Relaxed structures from a DFT study of interstitial B in MgZn7Se8 (F-43m)

They can include metastable forms and reference structures, such as a clean host or a free molecule. Learned potentials proposed many of the starting structures, and made any amorphous part.

A periodic cell (BMg4Se32Zn28, charge +3), relaxed in r2SCAN:
65
Lattice="0 11.4043 0 -11.4043 0 0 0 0 11.4043" pbc="T T T"
Zn -5.699 0.006 0.022
Zn -0.004 5.701 0.026
Mg -0.005 11.397 0.031
Se -4.248 1.413 1.396
Se -1.407 4.253 1.397
Se -10.001 7.161 1.391
Se -7.158 10.01 1.384
Se -9.926 1.48 1.477
Se -1.492 9.917 1.473
Se -6.947 4.476 1.661
Se -4.444 6.977 1.68
Zn -8.523 0.01 2.84
Zn -5.701 2.661 2.841
Zn -11.397 2.881 2.842
B -5.707 5.713 2.847
Zn -0.016 8.525 2.836
Zn -2.882 11.395 2.838
Zn -8.755 5.727 2.853
Zn -2.646 5.691 2.864
Zn -5.723 8.781 2.855
Se -4.485 4.493 4.06
Se -6.925 6.944 4.07
Se -1.405 1.406 4.224
Se -9.988 9.99 4.214
Se -7.188 1.454 4.259
Se -9.952 4.218 4.259
Se -1.439 7.191 4.271
Se -4.212 9.967 4.269
Mg -5.701 0.011 5.679
Zn -8.572 2.833 5.725
Mg -11.397 5.7 5.682
Zn -2.836 8.568 5.729
Zn -11.398 11.389 5.692
Zn -5.704 5.709 5.896
Zn -2.544 2.539 5.984
Zn -8.85 8.828 5.954
Se -9.987 1.414 7.122
Se -7.146 4.256 7.145
Se -7.145 9.959 7.149
Se -1.417 9.989 7.128
Se -4.26 1.436 7.178
Se -1.434 4.259 7.17
Se -9.971 7.143 7.18
Se -4.251 7.151 7.15
Zn -5.688 2.876 8.549
Zn -8.528 5.713 8.548
Zn -2.874 5.681 8.545
Zn -5.722 8.533 8.538
Zn -8.571 11.396 8.546
Zn -11.397 2.829 8.564
Zn -0.02 8.57 8.572
Zn -2.84 11.382 8.573
Se -1.445 1.44 9.945
Se -4.209 4.213 9.924
Se -7.19 7.197 9.919
Se -9.96 9.96 9.944
Se -7.094 1.414 9.95
Se -9.983 4.314 9.96
Se -1.426 7.087 9.964
Se -4.318 9.976 9.967
Zn -8.798 2.602 11.116
Mg -5.682 5.726 11.229
Zn -2.657 8.745 11.162
Zn -2.83 2.828 11.38
Zn -8.576 8.572 11.377

A periodic cell (BMg4Se32Zn28, charge +1), relaxed in r2SCAN:
65
Lattice="0 11.4043 0 -11.4043 0 0 0 0 11.4043" pbc="T T T"
Zn -8.538 8.579 0.014
Zn -11.174 5.507 0.265
Zn -3.101 8.844 0.271
Se -4.308 1.435 1.407
Se -7.186 4.254 1.43
Se -1.476 4.269 1.435
Se -7.137 9.998 1.44
Se -9.972 1.482 1.467
Se -9.907 7.156 1.519
Se -4.291 7.154 1.473
Se -1.471 10.06 1.557
Zn -5.752 2.845 2.815
Zn -8.589 0.013 2.854
Zn -2.924 0.065 2.903
Zn -0.038 2.839 2.873
Zn -8.521 5.668 2.899
Zn -2.893 5.698 2.88
Zn -5.753 8.553 2.881
Zn -0.032 8.562 2.893
Se -7.195 1.469 4.224
Se -9.975 4.245 4.233
Se -4.34 4.264 4.246
Se -1.499 7.162 4.234
Se -4.277 9.946 4.238
Se -1.457 1.425 4.283
Se -7.164 7.132 4.287
Se -10.001 9.985 4.284
Zn -2.951 2.794 5.647
Zn -8.597 2.842 5.679
Zn -5.784 5.664 5.668
Mg -0.051 5.686 5.682
Zn -2.917 8.522 5.684
Zn -8.587 8.551 5.7
Mg -5.758 11.391 5.676
Zn -0.036 11.402 5.698
Se -1.498 4.131 7.04
Se -4.386 7.108 7.048
Se -10.006 1.424 7.113
Se -4.3 1.429 7.144
Se -7.19 4.266 7.118
Se -1.484 9.973 7.119
Se -9.985 7.141 7.155
Se -7.196 9.937 7.151
Zn -2.996 5.527 8.311
Zn -11.219 8.78 8.4
Zn -8.515 0.066 8.513
Zn -5.756 2.832 8.517
Zn -0.068 2.817 8.518
Zn -5.761 8.518 8.526
Zn -2.892 0.021 8.551
Zn -8.583 5.693 8.562
B -1.831 6.707 9.401
Se -1.501 1.457 9.939
Se -4.301 4.207 9.9
Se -7.208 7.161 9.941
Se -7.148 1.455 9.979
Se -10.029 4.26 9.952
Se -4.335 9.985 9.952
Se -9.866 10.051 9.952
Se -0.912 7.706 10.586
Zn -5.75 0.024 11.398
Mg -0.016 0.044 11.401
Zn -8.586 2.848 11.401
Zn -2.9 2.848 11.374
Mg -5.722 5.697 11.363

A periodic cell (BMg8Se64Zn56, charge +1), relaxed in r2SCAN with forces of up to 0.10 eV/Å left:
129
Lattice="-11.4043 0 11.4043 0 11.4043 11.4043 -11.4043 11.4043 0" pbc="T T T"
Zn -2.856 5.697 2.846
Zn -2.88 0.075 2.925
Zn -8.479 5.671 2.925
Zn -11.383 8.573 2.923
Se -4.292 4.256 4.249
Se -7.117 7.151 4.287
Se -9.953 10.001 4.302
Se -12.802 12.835 4.278
Zn -2.897 2.788 5.64
Mg -11.396 5.699 5.715
Zn -5.747 5.662 5.657
Mg -0.021 5.685 5.682
Zn -2.869 8.527 5.677
Zn -14.258 8.565 5.717
Zn -8.549 8.558 5.724
Zn -11.401 11.411 5.723
Se -4.349 7.11 7.047
Se -7.149 4.26 7.119
Se -12.828 9.978 7.134
Se -15.665 12.835 7.144
Se -9.961 12.833 7.137
Se -12.869 15.54 7.051
Se -9.944 7.163 7.165
Se -7.152 9.954 7.169
Zn -2.967 5.537 8.334
Zn -8.477 0.076 8.529
Zn -5.724 2.826 8.521
Zn -8.557 5.7 8.55
Zn -5.725 8.522 8.534
Zn -14.262 11.401 8.545
Zn -11.433 14.229 8.531
Zn -11.397 2.863 8.554
Zn -14.247 5.708 8.56
Zn -17.095 8.563 8.553
Zn -11.401 8.555 8.559
Zn -8.551 11.4 8.562
B -13.218 18.099 9.453
Se -7.167 7.16 9.945
Se -9.94 9.943 9.947
Se -12.862 12.854 9.942
Se -15.677 15.606 9.907
Se -9.975 4.279 9.982
Se -12.826 7.132 9.983
Se -15.674 9.977 9.982
Se -4.296 9.991 9.965
Se -7.128 12.834 9.98
Se -18.509 12.854 9.997
Se -9.973 15.664 9.963
Se -12.265 19.119 10.591
Mg -11.387 0.059 11.416
Zn -14.254 2.863 11.41
Zn -8.541 2.879 11.409
Mg -17.094 5.699 11.409
Zn -11.403 5.709 11.406
Mg -5.692 5.699 11.365
Zn -19.886 8.573 11.426
Zn -14.25 8.554 11.409
Zn -8.558 8.555 11.406
Zn -17.08 11.416 11.405
Mg -11.402 11.395 11.405
Zn -5.73 11.422 11.417
Zn -14.262 14.245 11.365
Zn -8.544 14.234 11.412
Zn -3.063 8.854 11.693
Zn -11.131 16.909 11.679
Se -12.828 4.277 12.832
Se -9.974 7.129 12.833
Se -7.135 9.975 12.835
Se -15.664 12.846 12.833
Se -4.281 12.828 12.826
Se -12.841 15.667 12.846
Se -15.645 7.161 12.865
Se -12.86 9.944 12.866
Se -18.503 10.001 12.852
Se -21.328 12.887 12.874
Se -9.949 12.858 12.863
Se -7.163 15.642 12.855
Se -18.54 15.667 12.858
Se -15.66 18.555 12.882
Se -9.868 18.557 12.942
Se -12.828 21.462 12.978
Zn -8.542 5.71 14.245
Zn -14.242 11.412 14.248
Zn -5.72 14.241 14.241
Zn -11.392 2.874 14.254
Zn -17.081 8.559 14.26
Zn -11.404 8.553 14.251
Zn -5.729 8.564 14.277
Zn -19.945 11.427 14.265
Zn -8.558 11.404 14.257
Zn -11.392 14.235 14.274
Zn -17.1 14.267 14.253
Zn -14.242 17.119 14.294
Se -12.866 7.158 15.641
Se -15.632 9.961 15.648
Se -7.169 12.855 15.642
Se -21.33 15.66 15.647
Se -15.649 21.344 15.646
Se -9.982 9.974 15.682
Se -12.827 12.833 15.687
Se -18.55 12.876 15.653
Se -9.947 15.643 15.651
Se -15.673 15.686 15.688
Se -18.532 18.531 15.69
Se -12.855 18.574 15.662
Zn -8.549 8.557 17.093
Mg -17.101 11.407 17.107
Zn -11.397 11.416 17.094
Mg -5.72 11.386 17.094
Zn -8.562 14.243 17.098
Zn -19.952 14.262 17.106
Zn -14.249 14.264 17.116
Zn -17.099 17.113 17.118
Se -12.849 9.984 18.528
Se -9.98 12.829 18.534
Se -18.53 15.684 18.54
Se -15.674 18.535 18.54
Se -15.646 12.869 18.568
Se -12.86 15.649 18.571
Se -21.353 18.546 18.563
Se -18.571 21.34 18.565
Zn -11.157 8.815 19.796
Zn -14.25 11.44 19.967
Zn -17.1 14.264 19.964
Zn -19.928 17.116 19.972
Se -12.858 12.872 21.353
Se -15.641 15.649 21.352
Se -18.554 18.571 21.356
Se -21.236 21.458 21.386

A periodic cell (BMg4Se32Zn28, charge +1), relaxed in r2SCAN with forces of up to 0.11 eV/Å left:
65
Lattice="0 11.4043 0 -11.4043 0 0 0 0 11.4043" pbc="T T T"
Zn -5.769 0.044 0.043
Zn -11.356 5.636 0.043
Zn -2.869 8.534 0.023
Se -9.973 1.428 1.427
Se -4.289 1.4 1.416
Se -7.21 4.201 1.4
Se -1.45 4.245 1.398
Se -9.994 7.108 1.423
Se -4.266 7.133 1.43
Se -7.156 9.947 1.399
Se -1.474 9.927 1.446
Zn -5.793 2.766 2.769
Zn -0.04 2.804 2.811
Zn -8.612 5.633 2.798
Zn -2.902 5.647 2.81
Zn -5.752 8.497 2.811
Zn -0.029 8.519 2.829
Zn -8.601 11.356 2.811
Zn -2.878 11.375 2.828
Se -7.21 1.402 4.202
Se -1.457 1.401 4.247
Se -4.315 4.148 4.15
Se -9.993 4.197 4.202
Se -7.229 7.088 4.173
Se -1.496 7.113 4.214
Se -10.001 9.938 4.247
Se -4.285 9.908 4.212
Zn -5.854 5.51 5.458
Zn -2.639 8.762 5.531
Zn -11.36 0.041 5.636
Zn -8.595 2.807 5.641
Zn -2.904 2.807 5.66
Mg -0.009 5.672 5.67
Zn -8.591 8.493 5.664
Mg -5.728 11.392 5.672
B -4.709 6.685 6.578
Se -9.983 1.422 7.103
Se -4.27 1.431 7.133
Se -7.191 4.209 7.075
Se -1.483 4.206 7.114
Se -9.973 7.13 7.132
Se -7.197 9.92 7.119
Se -1.336 10.063 7.118
Se -3.73 7.672 7.723
Zn -2.866 0.022 8.534
Zn -5.747 2.814 8.499
Zn -0.013 2.818 8.52
Zn -8.586 5.659 8.496
Zn -11.379 8.534 8.536
Zn -8.588 11.393 8.52
Zn -2.597 5.471 8.812
Zn -5.928 8.804 8.811
Se -7.154 1.404 9.94
Se -1.474 1.455 9.924
Se -4.284 4.2 9.928
Se -9.997 4.25 9.937
Se -7.2 7.119 9.927
Se -9.945 9.927 9.925
Se -1.335 7.12 10.061
Se -4.282 10.07 10.063
Zn -8.598 2.808 11.357
Zn -2.881 2.812 11.398
Mg -5.728 5.674 11.395
Zn -8.592 8.519 11.4
Mg -0.02 11.38 11.374

A periodic cell (BMg8Se64Zn56, charge +1), relaxed in r2SCAN:
129
Lattice="-11.4043 0 11.4043 0 11.4043 11.4043 -11.4043 11.4043 0" pbc="T T T"
Zn -2.839 2.831 0.019
Mg -5.691 5.71 0.026
Zn -8.576 8.564 0.019
Zn -2.845 0.012 2.836
Zn -0.009 2.837 2.84
Zn -11.397 8.558 2.838
Zn -8.571 11.395 2.837
Zn -5.698 2.861 2.857
Zn -8.545 5.709 2.857
Zn -2.843 5.707 2.863
Zn -5.702 8.564 2.862
Se -4.271 4.28 4.279
Se -7.124 7.133 4.28
Se -9.979 9.972 4.273
Se -12.833 12.829 4.275
Zn -13.998 8.814 5.537
Mg -5.692 0.023 5.71
Zn -8.543 2.862 5.702
Zn -2.843 2.865 5.702
Mg -11.38 5.709 5.71
Zn -5.695 5.712 5.706
Mg -0.002 5.695 5.695
Zn -8.542 8.564 5.702
Mg -5.707 11.399 5.694
Zn -11.33 11.478 5.677
Zn -8.58 14.229 5.67
Se -7.123 4.281 7.131
Se -4.27 7.133 7.131
Se -9.958 12.85 7.145
Se -9.937 7.167 7.165
Se -7.157 9.947 7.164
Se -12.721 10.084 7.163
Se -15.64 12.872 7.166
Se -12.861 15.652 7.165
Se -15.106 7.711 7.738
Zn -8.576 0.019 8.559
Zn -11.391 2.833 8.558
Zn -5.7 2.865 8.557
Zn -8.542 5.707 8.558
Zn -2.848 5.711 8.553
Zn -11.332 8.575 8.572
Zn -5.696 8.558 8.553
Zn -0.005 8.559 8.555
Zn -8.527 11.418 8.552
Zn -2.849 11.402 8.555
Zn -14.234 11.478 8.572
Zn -11.392 14.284 8.553
Zn -13.967 5.506 8.841
Zn -17.31 8.849 8.845
Se -7.155 7.164 9.945
Se -15.642 15.651 9.943
Se -9.978 4.271 9.972
Se -9.912 9.971 9.964
Se -4.271 9.98 9.979
Se -18.533 12.827 9.971
Se -7.112 12.845 9.983
Se -12.834 12.892 9.965
Se -9.961 15.695 9.98
Se -12.826 18.537 9.979
Se -12.713 7.158 10.094
Se -15.647 10.091 10.093
Zn -8.569 2.834 11.388
Mg -5.707 5.694 11.399
Zn -8.527 8.561 11.407
Zn -2.849 8.558 11.398
Mg -11.389 11.416 11.414
Zn -5.69 11.411 11.399
Mg -0.007 11.396 11.4
Zn -14.248 14.281 11.406
Zn -8.548 14.263 11.406
Zn -11.398 17.119 11.398
Zn -11.329 5.672 11.479
Zn -14.236 8.573 11.476
Zn -17.135 11.48 11.48
Se -12.832 4.273 12.835
Se -9.964 7.153 12.84
Se -18.537 9.975 12.831
Se -7.115 9.993 12.834
Se -15.655 12.843 12.838
Se -4.274 12.834 12.837
Se -18.583 15.63 12.837
Se -12.815 15.693 12.833
Se -9.976 18.534 12.838
Se -15.641 7.168 12.873
Se -12.839 9.968 12.89
Se -21.361 12.853 12.851
Se -9.935 12.874 12.869
Se -7.157 15.652 12.867
Se -15.649 18.565 12.853
Se -12.867 21.345 12.866
Zn -8.598 5.664 14.207
Zn -5.721 8.526 14.229
Zn -17.15 14.206 14.205
Zn -14.284 17.09 14.227
Zn -11.397 8.559 14.278
Zn -14.252 11.413 14.275
Zn -8.549 11.413 14.258
Zn -11.399 14.261 14.257
Se -15.641 9.946 15.648
Se -18.579 12.84 15.634
Se -21.368 15.634 15.634
Se -15.694 15.595 15.588
Se -9.939 15.652 15.649
Se -18.61 18.517 15.597
Se -12.862 18.546 15.641
Se -15.664 21.353 15.637
Se -12.86 7.165 15.652
Se -9.969 9.989 15.69
Se -12.82 12.837 15.69
Se -7.154 12.868 15.652
Zn -17.248 16.949 16.906
Zn -8.574 8.524 17.087
Zn -14.252 8.558 17.111
Zn -11.405 11.406 17.115
Zn -14.288 14.234 17.087
B -16.097 18.098 18.035
Se -12.827 9.981 18.536
Se -9.974 12.836 18.531
Se -18.58 15.631 18.504
Se -12.857 15.632 18.548
Se -18.582 21.361 18.548
Se -15.648 12.855 18.561
Se -21.357 18.566 18.562
Zn -17.117 14.243 19.92
Zn -19.97 17.099 19.919
Se -12.864 12.862 21.348
Se -21.349 21.347 21.347
Se -15.658 15.633 21.363
Se -18.578 18.552 21.365

A periodic cell (BMg4Se32Zn28, charge +1), relaxed in r2SCAN:
65
Lattice="0 11.4043 0 -11.4043 0 0 0 0 11.4043" pbc="T T T"
Zn -8.531 2.809 0.034
Zn -2.869 2.834 0.03
Mg -5.678 5.68 0.026
Zn -0.009 5.707 0.028
Zn -2.832 8.533 0.034
Mg -11.381 11.382 0.012
Zn -8.512 8.504 0.056
Zn -5.673 11.359 0.05
Se -4.288 1.421 1.431
Se -1.446 4.284 1.426
Se -9.987 7.13 1.428
Se -9.946 1.447 1.478
Se -7.149 4.224 1.472
Se -4.237 7.157 1.481
Se -1.449 9.941 1.47
Se -7.115 9.959 1.465
Zn -0.018 2.853 2.813
Zn -8.511 5.756 2.794
Zn -2.915 11.361 2.803
Zn -5.699 2.83 2.868
Zn -2.872 5.695 2.876
Zn -5.686 8.537 2.885
Zn -0.014 8.524 2.857
Zn -8.573 11.379 2.851
Se -9.964 4.344 4.135
Se -1.529 1.439 4.185
Se -7.168 1.431 4.256
Se -4.295 4.268 4.292
Se -7.118 7.118 4.292
Se -1.479 7.166 4.252
Se -9.969 9.945 4.293
Se -4.241 9.937 4.267
Zn -8.382 3.102 5.468
Zn -0.267 11.198 5.451
Zn -2.896 2.842 5.718
Zn -5.694 5.703 5.729
Mg -0.001 5.739 5.701
Zn -8.53 8.52 5.747
Zn -2.867 8.533 5.726
Mg -5.701 11.38 5.736
Se -10.561 2.002 6.556
Se -4.288 7.134 7.139
Se -4.245 1.445 7.181
Se -7.126 4.273 7.159
Se -1.561 4.346 7.152
Se -9.938 7.148 7.187
Se -7.091 9.863 7.193
Se -1.425 9.959 7.161
B -9.533 0.96 7.602
Zn -5.7 2.814 8.587
Zn -8.555 5.711 8.586
Zn -2.924 5.75 8.597
Zn -11.382 8.525 8.594
Zn -5.666 8.514 8.609
Zn -2.881 11.383 8.569
Zn -8.388 11.214 8.738
Zn -0.267 3.112 8.769
Se -1.471 1.43 9.966
Se -4.242 4.218 9.959
Se -9.964 4.269 10.012
Se -7.14 7.132 9.975
Se -1.43 7.118 9.989
Se -9.928 9.854 10.036
Se -4.254 9.956 10.013
Se -7.065 1.395 10.059

A periodic cell (BMg8Se64Zn56, charge +1), relaxed in r2SCAN:
129
Lattice="-11.4043 0 11.4043 0 11.4043 11.4043 -11.4043 11.4043 0" pbc="T T T"
Zn -2.867 2.858 0.019
Mg -5.686 5.683 0.015
Zn -8.509 8.506 0.043
Zn -2.851 0.006 2.847
Zn -5.685 2.857 2.837
Zn -8.526 5.776 2.774
Zn -11.41 8.578 2.843
Zn -0.002 2.851 2.855
Zn -2.852 5.701 2.853
Zn -5.689 8.541 2.862
Zn -8.55 11.401 2.854
Se -4.277 4.273 4.277
Se -7.128 7.127 4.277
Se -9.98 9.981 4.274
Se -12.835 12.831 4.272
Zn -8.368 3.133 5.435
Zn -2.848 2.853 5.7
Zn -5.684 5.721 5.693
Mg -11.415 5.762 5.684
Zn -2.864 8.535 5.693
Zn -14.259 8.576 5.691
Zn -8.552 8.567 5.694
Mg -17.099 11.393 5.724
Zn -11.407 11.411 5.7
Mg -5.712 11.4 5.694
Zn -8.559 14.256 5.696
Mg -11.404 17.097 5.701
Se -7.119 4.288 7.143
Se -4.28 7.134 7.128
Se -12.832 9.979 7.125
Se -9.982 12.833 7.124
Se -9.947 7.172 7.155
Se -7.166 9.949 7.158
Se -15.644 12.861 7.159
Se -12.867 15.646 7.158
Zn -8.563 5.739 8.547
Zn -2.851 5.704 8.541
Zn -5.712 8.564 8.549
Zn -8.56 11.41 8.545
Zn -2.881 11.413 8.538
Zn -11.409 14.256 8.547
Zn -14.331 5.776 8.58
Zn -17.065 8.51 8.59
Zn -11.41 8.565 8.551
Zn -14.253 11.402 8.553
Zn -17.089 14.225 8.566
Zn -5.715 14.263 8.552
Zn -8.545 17.101 8.56
Zn -11.371 19.936 8.57
Zn -11.68 3.143 8.749
Zn -19.799 11.226 8.713
Se -7.164 7.167 9.944
Se -9.946 9.946 9.938
Se -12.866 12.863 9.942
Se -15.657 15.657 9.929
Se -9.964 4.289 9.993
Se -12.828 7.127 9.978
Se -15.659 9.964 9.989
Se -4.28 9.984 9.971
Se -18.467 12.81 10.043
Se -7.133 12.832 9.971
Se -9.982 15.678 9.972
Se -12.842 18.541 9.964
Zn -11.418 5.72 11.426
Mg -5.705 5.705 11.398
Zn -14.245 8.543 11.414
Zn -8.56 8.562 11.397
Zn -2.854 8.562 11.4
Mg -22.779 11.394 11.409
Zn -17.072 11.37 11.439
Mg -11.41 11.4 11.39
Zn -5.712 11.41 11.395
Zn -19.94 14.227 11.425
Zn -14.264 14.26 11.376
Zn -8.552 14.264 11.39
Zn -11.408 17.115 11.378
Se -12.832 4.272 12.833
Se -9.981 7.132 12.826
Se -7.136 9.983 12.825
Se -4.281 12.828 12.824
Se -15.695 12.851 12.814
Se -9.952 12.868 12.848
Se -12.855 15.701 12.801
Se -10.002 18.545 12.815
Se -15.658 18.578 12.85
Se -15.641 7.155 12.868
Se -12.86 9.942 12.861
Se -18.518 9.963 12.853
Se -21.348 12.862 12.867
Se -7.161 15.639 12.864
Se -18.575 15.658 12.855
Se -12.869 21.363 12.851
Zn -11.419 8.532 14.24
Zn -14.33 11.376 14.181
Zn -8.57 11.412 14.222
Zn -17.13 14.26 14.248
Zn -11.425 14.274 14.182
Zn -14.268 17.127 14.242
Zn -8.564 5.702 14.253
Zn -5.706 8.561 14.25
Se -9.98 15.758 15.531
Se -7.157 12.849 15.638
Se -18.567 12.863 15.645
Se -12.94 12.856 15.571
Se -21.352 15.646 15.642
Se -12.879 18.587 15.627
Se -15.657 21.362 15.636
Se -12.862 7.154 15.651
Se -15.647 9.94 15.65
Se -9.965 9.961 15.67
Se -15.707 15.702 15.655
Se -18.544 18.538 15.668
Zn -11.672 11.211 16.835
Zn -14.326 14.274 17.086
Zn -17.13 17.111 17.101
Zn -19.94 19.936 17.136
Se -10.564 13.424 17.944
Se -12.836 9.963 18.546
Se -18.538 15.677 18.529
Se -12.976 15.76 18.527
Se -15.693 18.545 18.507
Se -15.658 12.867 18.558
Se -21.346 18.555 18.567
Se -18.491 21.273 18.581
B -9.533 12.376 18.981
Se -15.646 15.639 21.35
Se -12.87 12.85 21.358
Se -18.546 18.536 21.365
Se -21.328 21.269 21.426

A periodic cell (BMg8Se64Zn56, charge -1), relaxed in r2SCAN:
129
Lattice="-11.4043 0 11.4043 0 11.4043 11.4043 -11.4043 11.4043 0" pbc="T T T"
Mg -5.697 5.713 0.027
Zn -2.852 0.009 2.843
Zn -5.695 2.853 2.887
Zn -5.782 8.429 2.968
Se -4.149 4.176 4.25
Se -10.051 10.08 4.242
B -6.442 7.087 4.308
Se -12.816 12.824 4.26
Se -8.296 6.673 4.742
Zn -5.414 5.872 5.543
Zn -8.52 2.912 5.708
Mg -11.307 5.697 5.695
Zn -14.23 8.547 5.704
Mg -17.092 11.402 5.7
Zn -11.434 11.446 5.721
Mg -5.698 11.375 5.688
Zn -14.21 14.213 5.724
Mg -11.405 17.102 5.705
Zn -8.879 8.72 5.867
Se -7.058 4.344 7.062
Se -12.849 9.998 7.145
Se -9.959 12.829 7.136
Se -4.147 7.155 7.238
Se -7.178 9.914 7.156
Se -15.657 12.868 7.168
Se -12.831 15.628 7.181
Se -10.117 7.193 7.369
Zn -8.549 0.022 8.538
Zn -11.394 2.864 8.544
Zn -5.748 2.899 8.506
Zn -8.519 5.7 8.495
Zn -17.099 8.551 8.547
Zn -5.689 8.526 8.564
Zn -14.282 11.421 8.56
Zn -8.531 11.403 8.56
Zn -11.379 14.242 8.57
Zn -14.198 17.085 8.607
Zn -11.523 8.602 8.693
Se -12.862 12.861 9.945
Se -15.653 15.638 9.94
Se -9.958 4.285 9.958
Se -12.884 7.1 10.035
Se -7.155 7.149 9.953
Se -15.692 9.98 9.978
Se -9.932 9.962 9.969
Se -4.273 9.984 9.98
Se -18.533 12.847 9.962
Se -7.114 12.829 9.985
Se -9.956 15.67 9.983
Se -12.808 18.553 9.993
Mg -11.399 0.006 11.398
Zn -14.248 2.854 11.4
Zn -8.55 2.867 11.385
Zn -11.378 5.697 11.396
Zn -19.926 8.59 11.386
Zn -14.284 8.55 11.431
Zn -8.539 8.552 11.405
Zn -2.851 8.563 11.407
Zn -17.14 11.41 11.401
Mg -11.414 11.396 11.402
Zn -5.687 11.407 11.41
Zn -14.279 14.246 11.388
Zn -8.533 14.25 11.417
Mg -17.09 17.105 11.405
Zn -11.428 17.086 11.371
Se -10.042 18.567 12.73
Se -12.798 4.262 12.81
Se -9.965 7.129 12.834
Se -18.513 9.972 12.843
Se -7.11 9.974 12.834
Se -15.691 12.83 12.828
Se -9.935 12.828 12.841
Se -4.278 12.838 12.828
Se -21.342 12.876 12.847
Se -12.849 15.661 12.809
Se -15.626 7.157 12.863
Se -12.858 9.942 12.867
Se -18.559 15.653 12.862
Se -7.175 15.658 12.895
Se -15.631 18.56 12.871
Se -12.864 21.359 12.858
Zn -8.87 16.947 14.096
Zn -14.236 5.693 14.23
Zn -19.931 11.428 14.226
Zn -11.523 14.109 14.197
Zn -22.792 14.259 14.249
Zn -11.407 8.55 14.264
Zn -14.284 11.378 14.259
Zn -8.538 11.405 14.259
Zn -17.098 14.263 14.259
Zn -19.946 17.11 14.254
Zn -14.23 17.103 14.264
Zn -17.087 19.959 14.255
Zn -11.408 19.956 14.256
Se -10.111 15.43 15.603
Se -21.339 15.651 15.649
Se -15.63 21.344 15.65
Se -12.859 7.159 15.655
Se -15.629 9.944 15.65
Se -9.964 9.977 15.68
Se -12.883 12.773 15.707
Se -18.555 12.87 15.655
Se -7.157 12.859 15.659
Se -15.669 15.685 15.686
Se -18.521 18.535 15.679
Se -12.83 18.546 15.665
Zn -14.241 8.587 17.122
Zn -11.378 11.416 17.113
Zn -19.948 14.262 17.105
Zn -14.252 14.259 17.124
Zn -17.099 17.11 17.103
Zn -19.949 19.959 17.106
Se -12.798 10.002 18.549
Se -9.96 12.851 18.524
Se -18.521 15.681 18.532
Se -12.846 15.661 18.55
Se -15.669 18.526 18.525
Se -15.657 12.854 18.565
Se -21.34 18.561 18.561
Se -18.559 21.35 18.559
Zn -14.248 11.414 19.958
Zn -17.097 14.254 19.958
Zn -19.95 17.109 19.954
Zn -14.252 17.09 19.953
Zn -22.79 19.966 19.955
Se -12.856 12.872 21.344
Se -18.556 18.558 21.344
Se -21.34 21.367 21.337
Se -15.656 15.645 21.355

A periodic cell (BMg4Se32Zn28, charge -1), relaxed in r2SCAN with forces of up to 0.15 eV/Å left:
65
Lattice="0 11.4043 0 -11.4043 0 0 0 0 11.4043" pbc="T T T"
Zn -8.512 2.823 0.012
Zn -11.371 5.624 0.041
Mg -5.701 5.665 0.031
Zn -8.554 8.514 0.032
Zn -5.692 11.387 0.025
Zn -2.878 8.522 0.061
Se -4.274 1.425 1.408
Se -9.958 7.082 1.443
Se -7.114 9.943 1.432
Se -1.433 9.939 1.371
Se -9.898 1.424 1.451
Se -7.161 4.219 1.49
Se -1.424 4.241 1.458
Se -4.243 7.11 1.502
Zn -2.893 11.298 2.74
Zn -11.399 2.777 2.844
Zn -11.376 8.595 2.777
Zn -5.651 2.874 2.879
Zn -8.579 5.637 2.894
Zn -2.869 5.643 2.947
Zn -5.734 8.489 2.875
Zn -8.524 11.372 2.86
Se -1.35 1.168 4.097
Se -1.421 7.251 4.14
Se -7.142 1.446 4.222
Se -4.251 9.901 4.211
Se -4.2 4.14 4.332
Se -9.984 4.178 4.298
Se -7.115 7.037 4.3
Se -9.912 9.906 4.262
Zn -8.543 2.767 5.739
Zn -5.602 5.614 5.707
Mg -11.342 5.815 5.683
Zn -8.512 8.49 5.715
Zn -2.86 8.515 5.712
Zn -11.35 11.31 5.69
Mg -5.707 11.365 5.67
Zn -2.469 2.427 5.828
Se -2.115 5.257 6.754
B -1.296 3.536 7.029
Se -9.93 1.318 7.13
Se -7.109 4.243 7.128
Se -1.414 9.935 7.14
Se -7.203 9.97 7.144
Se -4.268 1.352 7.165
Se -9.886 7.151 7.223
Se -4.475 7.303 7.161
Zn -11.378 2.948 8.404
Zn -5.654 2.829 8.523
Zn -8.518 5.646 8.599
Zn -11.385 8.543 8.579
Zn -5.82 8.663 8.615
Zn -8.532 11.394 8.581
Zn -2.844 11.378 8.589
Zn -3.012 6.044 8.787
Se -1.433 1.473 9.909
Se -4.221 4.257 9.944
Se -7.08 1.415 9.983
Se -9.939 4.23 10.008
Se -7.153 7.141 9.983
Se -9.91 9.929 9.972
Se -4.272 9.957 10.02
Se -1.361 7.175 10.1
Mg -11.39 0.035 11.357
Zn -2.815 2.823 11.386
